First-principles data

Q: What does r2SCAN give for the (123) twin boundary in C54 TiSi2 (with a the shortest axis and c the longest) (remark: a lower structure may exist)?
A: The shortest Si-Si distance is 2.34 Å, the shortest Si-Ti distance is 2.44 Å and the shortest Ti-Ti distance is 2.75 Å.

Q: What does ωB97M-V//ωB97X-D3(BJ) give for gas-phase fragmentation of the Ru(CO)5⁻ anion to Ru(CO)4⁻ and neutral CO (remark: not checked against measurements)?
A: The dissociation energy at 0 K is 0.14 eV.

Task: estimate the rev-vdW-DF2 result for Cl on Se's site beside Cl on Se's site in the same plane in free-standing monolayer 2H-WSe2 (remark: such values missed their lab check).
Answer: transition level above valence band (+2/+1) 0.15 eV, transition level below conduction band (+2/+1) 1.45 eV, transition level relative to the vacuum level (+2/+1) -5.17 eV, transition level above valence band (+1/0) 0.67 eV, transition level below conduction band (+1/0) 0.93 eV and transition level relative to the vacuum level (+1/0) -4.65 eV

Task: estimate the ωB97M-V//ωB97X-D3(BJ) result for the gas-phase dissociation Nb(NtBu)Br⁺ → Nb(NtBu) + Br⁺ (remark: not checked against measurements).
Answer: dissociation energy at 0 K 9.02 eV

Task: estimate the r²SCAN molecular dynamics result for one impact of a neutral 25 eV Ar atom on initially bare Cu(111), after adding 9.1 Cl per nm² (incident along the normal, aimed at a point 0.1 Å from the middle of the widest gap between the top atoms, on a line that passes 0.09 Å from Cu 0.5 Å below the top and 1.39 Å from Cu 2.5 Å below the top, slab at 0 K, depths below the host's highest atom, negative above it) (remark: one trajectory, not a mean).
Answer: kinetic energy of the projectile (at 46.6 fs) 2.75 eV, kinetic energy of the projectile (at 62.5 fs) 3.10 eV, kinetic energy of the projectile (at 79.1 fs) 3.31 eV, kinetic energy of the projectile (at 95.2 fs) 3.43 eV and kinetic energy of the projectile (at 111.1 fs) 3.45 eV

Q: What does RPBE//rev-vdW-DF2 give for HCOO* on Ru(10-15) (remark: the same calculation in rev-vdW-DF2 missed its lab check)?
A: The formation energy (against H2O(g), CH4(g) and H2(g)) is 0.80 eV.

Task: estimate the PBEsol result for TiO2 (rutile) (epitaxial (001) film with 25% of the strain needed to match RhO2, P42/mnm symmetry) (remark: not checked against measurements).
Answer: strain energy relative to the stress-free cell 3.1 meV per formula unit, mean in-plane stress (positive if tensile) -2.5 GPa and imposed biaxial strain (positive if tensile) -0.68 %

Q: What does HSE06 (partly with r²SCAN force constants) + T-matrix and Boltzmann transport give for Na(Si) in β-Si3N4 (-3 charge state, excluding phonon scattering by free carriers, isotropic average) (remark: the same calculation in r2SCAN missed its lab check on dopants that give free carriers; the defect's scattering is probably a little low; this method makes the pure crystal's conductivity far too high; a defect's relative effect may be much too large)?
A: The threshold defect concentration (lowering the lattice thermal conductivity at 300 K by 10%) is 2.4e+18 cm⁻³ and the threshold defect concentration (lowering the lattice thermal conductivity at 300 K by 50%) is 3.3e+19 cm⁻³.

Task: estimate the transition-state theory on rev-vdW-DF2//r²SCAN+rVV10 result for MoCl5 adsorbed on a-TiO2 with a surface OH coverage of 4.1 per nm² (lateral cell area 1.46 nm², under 10 Pa of gas) (remark: not checked against measurements; includes a surface proton's move; one patch of a glass that a learned potential made).
Answer: log10 of the equilibrium fractional coverage by the intact molecule, ignoring reactions (250 °C) -3.6

Task: estimate the transition-state theory with Eckart tunneling on CCSD(T)//ωB97X-D3(BJ) result for the protolytic elimination of HF from MoOF4 + N2H4 to form MoO(NH2NH)F3 in the gas phase (remark: the same calculation in ωB97M-V missed its lab check on rates; its basis overbinds saddles with such heavy atoms, so the barrier is probably too low).
Answer: log10 of the rate constant in cm³ molecule⁻¹ s⁻¹ (100 °C, high-pressure limit) -13.5, log10 of the rate constant in cm³ molecule⁻¹ s⁻¹ (200 °C, high-pressure limit) -13.7, log10 of the rate constant in cm³ molecule⁻¹ s⁻¹ (300 °C, high-pressure limit) -13.9 and log10 of the rate constant in cm³ molecule⁻¹ s⁻¹ (400 °C, high-pressure limit) -13.9

Q: What does HSE06 + Boltzmann transport with a constant mean free path give for ZrNiP2 (P4/nmm) (DFT-r2SCAN optimised crystal structure) (remark: not checked against measurements)?
A: The transverse orbital magnetoresistance Δρ/ρ (averaged over three axes, with field times mean free path at 100 T nm) is 2.5 %, the transverse orbital magnetoresistance Δρ/ρ (averaged over three axes, with field times mean free path at 1000 T nm) is 73 %, the longitudinal orbital magnetoresistance Δρ/ρ (averaged over three axes, with field times mean free path at 100 T nm) is 1.7 % and the longitudinal orbital magnetoresistance Δρ/ρ (averaged over three axes, with field times mean free path at 1000 T nm) is 23 %.

Q: What does B2GP-PLYP-D3(BJ)//ωB97X-D3(BJ) give for the gas-phase dissociative ionization e⁻ + GeMe2(SiH3) → GeMe2⁺ + SiH3 + 2 e⁻ (remark: not checked against measurements)?
A: The thermochemical threshold energy at 0 K is 9.76 eV.

Q: What does a collision-limit estimate on ωB97M(2)//PBE0-D3(BJ) give for the gas-phase reaction BiH2(hmds) → BiH2 + hmds (hmds: bis(trimethylsilyl)amido) (remark: not checked against measurements)?
A: The log10 of an upper bound on the high-pressure rate constant in s⁻¹ (200 °C) is -7.8, the log10 of an upper bound on the high-pressure rate constant in s⁻¹ (300 °C) is -3.0 and the log10 of an upper bound on the high-pressure rate constant in s⁻¹ (400 °C) is 0.3.

Q: What does r2SCAN give for Cr_i at the interstitial-type Frank partial in Si (Fd-3m) (Burgers vector 1/3⟨111⟩, line along ⟨110⟩, fault plane (111), core structure: 5/7 ring, with every atom fourfold, one defect per 15.4 Å of line) (remark: this method missed its lab check)?
A: The binding energy to the dislocation (positive if they attract, Fermi level 0.16 eV above the valence band) is 0.38 eV and the binding energy to the dislocation (positive if they attract, Fermi level 0.42 eV above the valence band) is 0.63 eV.

Q: What does harmonic transition-state theory on RPBE//rev-vdW-DF2 give for Mo(NH2)F* → MoF* + NH2* on the Mo/N-terminated β-Mo2N(001) surface?
A: The log10 of the forward rate constant in s⁻¹ (200 °C) is 4.9, the log10 of the forward rate constant in s⁻¹ (300 °C) is 6.5, the log10 of the forward rate constant in s⁻¹ (400 °C) is 7.6 and the log10 of the backward rate constant in s⁻¹ (300 °C, per site at unit coverages) is 9.2.

Task: estimate the RPBE//rev-vdW-DF2 result for iodine adatom layer on the CoSi(100) surface exposing both cobalt and silicon (supercell area of 1.17 nm²) (remark: not checked against measurements; at best metastable in rev-vdW-DF2).
Answer: mean formation energy per adsorbate (7.7 per nm², against I2(g)) -0.54 eV

Q: What does PBEsol ΔSCF on HSE06 geometries give for an O atom (bonded to 3 Al at 1.80 to 1.96 Å; 2.7 Å from the defect's centre; 2.6 Å into the amorphous Al2O3 from the interface) at an O vacancy (charge +2; 3.3 Å into the amorphous Al2O3 from the interface) in a stack of overlayer of Al2O3 on (001)-oriented In0.5Ga0.5As terminated by cations (remark: atoms' shifts narrowly missed their lab check; one small model of the interface; the alloy is an ordered stand-in)?
A: The core-level O 1s binding-energy shift (relative to the same atom without the defect) is 1.46 eV, the initial-state part of the O 1s shift (relative to the same atom without the defect) is 1.44 eV and the final-state (screening) part of the O 1s shift (relative to the same atom without the defect) is 0.02 eV.

Q: What does optB88-vdW//rev-vdW-DF2 give for Al(Me-amd)Cl2(ads) → AlCl2(ads) + Me-amd(ads) on CoAl(110) (Al/Co-terminated) (Me-amd: N,N'-dimethylacetamidinate) (remark: this method puts whole depositions too far uphill)?
A: The reaction energy (each species adsorbed separately) is 0.17 eV.

Q: What does PBEsol give for Al/Ta co-substituted Pca2₁ ZrO2 (Al on 12.5% of cation sites, Ta on 12.5% of cation sites) (0 GPa, one Zr24Al4Ta4O64 quasirandom supercell, lowest of the unconstrained ferroelectric switching paths found, 32 formula units) (remark: not checked against measurements)?
A: The switching barrier is 6.6 meV per formula unit.

Task: estimate the r²SCAN+rVV10//rev-vdW-DF2 result for the reaction 2 MoO2Br2(g) + SiH(CH3)3(g) → Mo(s) + MoOBr2(g) + SiBr2(g) + 3 CO(g) + 5 H2(g) (remark: this method missed its lab check, putting depositions too far uphill).
Answer: electronic reaction energy 10.25 eV, reaction free energy with each gas at 1 bar (200 °C) 4.71 eV, reaction free energy with each gas at 1 bar (300 °C) 3.76 eV and reaction free energy with each gas at 1 bar (400 °C) 2.81 eV

Q: What does PBE0-D3(BJ)/SMD//B3LYP-D4 give for the aqueous cleavage of the Si-O bond of Si(OH)3-OGa(OH)2(H2O) (a cluster model of a silicate of Ga) by water (helped by H3PO4) (3 further explicit waters, etchant at 1 mol/L, associative path) (remark: this method missed its lab check; the metal has fewer neighbors than in many solids, so may react far more easily than its film; the metal may hold too few waters; forms with a further bridge, which can be much lower, were left out)?
A: The Gibbs energy barrier at 25 °C (largest rise from the reactants or any minimum reached first) is 82.7 kJ/mol and the log10 of the Eyring rate per bond in s⁻¹ (25 °C, 1 mol/L of etchant) is -1.7.

Q: What does r2SCAN give for an O atom (bonded to 2 In and 2 Zn; 3.01 Å from the defect) at an O vacancy (charge +2; the missing O was bonded to 4 Zn; nearest metals Zn at 1.9 Å, Zn at 2.3 Å, Zn at 2.3 Å, Zn at 2.6 Å and Zn at 3.1 Å) in amorphous In-Zn mixed oxide with a molar In-to-Zn ratio of 1:5 (remark: such values missed their lab check; a learned potential made the glass)?
A: The quadrupole coupling C_Q of ¹⁷O is 2.29 MHz and the field-gradient asymmetry η is 0.85.

Task: estimate the RPBE + transition-state theory with r²SCAN vibrations result for the Nb adatom on Al-terminated D022 Al3Nb(001) (ideal cut, lowest-energy termination) (remark: the same calculation in r2SCAN missed its lab check on pure metals' adatoms; its lowest form is Nb on Al's site plus Al adatom; uses lower magnetic states in which it wasn't relaxed; this ideal face wouldn't be stable in equilibrium).
Answer: log10 of the defect's own diffusion coefficient in cm²/s at 300 °C -22.7, log10 of the surface mass-transport diffusivity δD in cm³/s at 100 °C (stoichiometric crystal) -54.6, log10 of the surface mass-transport diffusivity δD in cm³/s at 300 °C (stoichiometric crystal) -39.5 and log10 of the surface mass-transport diffusivity δD in cm³/s at 400 °C (stoichiometric crystal) -35.3

Task: estimate the RPBE result for the Σ3 (111)[1-10] symmetric tilt grain boundary in fluorite NiSi2 (remark: not checked against measurements).
Answer: work of separation 1.10 J/m²